DFT results

compound & case & theory & remark & core-level C 1s binding-energy shift (relative to C bonded to 2 H, N and C in gaseous HNEt2, after adding the adsorbate-free surface's work function) [eV] & final-state (screening) part of the C 1s shift (relative to C bonded to 2 H, N and C in gaseous HNEt2, after adding the adsorbate-free surface's work function) [eV] \\
\hline
clean NiAl(110) & C atom (bonded to 2 H, N and C; one of 2 alike) of intact adsorbed HNEt2, adsorbed at an areal density of 1.08/nm² & r2SCAN ΔSCF on r2SCAN+rVV10 geometries & not checked against measurements; the hole is probably overscreened in this small cell & -0.41 & -2.10 \\